Computed values

rock-salt hafnium mononitride (Fm-3m, No. 225), (001) slab, 9.1 Å thick layer
functional: DFT (PBE)
density of states within about 0.2 eV of the Fermi energy: 0.454 states/eV per atom

monoclinic tantalum molybdenum selenide (TaMoSe4) (C2/m, No. 12), two-dimensional (2D) nanosheet, 1-layer slab
functional: r²SCAN+rVV10
density of states within about 0.2 eV of the Fermi energy: 0.557 states/eV per atom

monoclinic hafnium vanadium telluride (HfVTe4) (P2/m, No. 10)
functional: vdW-DF-cx
density of states within about 0.2 eV of the Fermi energy: 0.527 states/eV per atom
DOS spin polarization near EF: 61.42 %
maximum local spin moment: 1.605 μ_B

AuBe (P213)
functional: DFT-LDA
density of states within about 0.2 eV of the Fermi energy: 0.272 states/eV per atom

marcasite FeTe2 (Pnnm)
functional: DFT-LDA
remark: doubtful
density of states within about 0.2 eV of the Fermi energy: 0.128 states/eV per atom

L11 PtCo, (11-20) slab, 8.1 Å thick layer
functional: DFT (PBEsol)
density of states within about 0.2 eV of the Fermi energy: 1.310 states/eV per atom
DOS spin polarization near EF: -70.95 %
maximum local spin moment: 2.078 μ_B

tetragonal Mg-Ag compound MgAg3 (I4/mmm, No. 139), (100) slab, 8.1 Å thick layer
functional: DFT (r2SCAN)
density of states within about 0.2 eV of the Fermi energy: 0.298 states/eV per atom

cubic copper (Fm-3m, No. 225), (111) slab, 12.6 Å thick layer
functional: PW91
density of states within about 0.2 eV of the Fermi energy: 0.318 states/eV per atom